Computed values

regular Si-Si bond with added H and Cl near the interface of SiO2 on Si0.75Ge0.25(001) strained to Si, Si0.75Ge0.25 side of interface 1, d = 1.6 Å
functional: HISS
remark: one site in one model; shallow levels aren't counted
charge state stable throughout the band gap of Si0.75Ge0.25: 0.00 e